{"compound": "tetragonal InPt4MgSi", "space_group": "P4/mmm, No. 123", "method": "a learned potential, on a structure that the potential relaxed and DFT didn't", "volume by a learned potential, on a structure that it relaxed and DFT didn't [Å³ per atom]": 15.65, "formation energy by a learned potential, on a structure that it relaxed and DFT didn't [eV per atom]": -0.633, "energy above rivals by a learned potential, on a structure that it relaxed and DFT didn't [meV per atom]": 59}